{"formula": "CSi2", "sg": "P-3m1, trigonal", "xc": "PET-MAD-S 1.6 (machine-learned potential)", "elastic modulus C44 [GPa]": 59.91}
{"formula": "Ca6SnGeO2", "sg": "P4/mmm", "xc": "DFT-HSE06", "calculated energy gap [eV]": 0.4}
{"formula": "wurtzite aluminium nitride", "sg": "P6_3mc, hexagonal", "case": "under biaxial strain of +1.6% in the (10-10) plane", "xc": "PET-MAD-S 1.6+D3(BJ) (machine-learned potential)", "strain energy Es [meV atom⁻¹]": 6.640, "mean in-plane stress (negative in compression) [GPa]": 6.318}
{"formula": "Al3PAs2", "sg": "P3m1, trigonal", "xc": "PBE+D3(BJ)", "enthalpy of formation [eV/atom]": -0.5}